Calculated properties

elpasolite InNaCs<sub>2</sub>F<sub>6</sub> was studied in r²SCAN (remark: without LO-TO splitting), where its highest Γ-point phonon frequency equals 479 cm^-1.

Within r²SCAN, AuKCs<sub>3</sub>I<sub>2</sub>Cl in Pm (remark: without LO-TO splitting) is found to have a highest Γ-point phonon frequency of 116 cm^-1.

CuPt<sub>2</sub>W in P4/mmm was studied in PET-OMAD-S (machine-learned potential) (remark: without LO-TO splitting), where its highest Γ-point phonon frequency equals 211 cm^-1.

Within GGA-PBEsol, MnP-type palladium monosilicide in Pnma (remark: without LO-TO splitting) is found to have a highest Γ-point phonon frequency of 383 cm^-1.